Computed values

Experiment gives Al2O3 (phase not stated) a bulk modulus of 254 GPa (approximate). Al₂O₃ (C2/m, No. 12) was studied in r2SCAN, where its band gap pressure coefficient equals 56.5 meV/GPa, its calculated volume deformation potential of the band gap aV equals -7.99 eV, its calculated rate of change of the minimum vertical gap with the natural logarithm of volume equals -7.99 eV and its bulk modulus under hydrostatic loading equals 141 GPa.